Calculated properties

## WMoO<sub>6</sub> (Pmn2<sub>1</sub>)
r2SCAN+U+rVV10 results
shear modulus: 56 GPa
Young's modulus: 132 GPa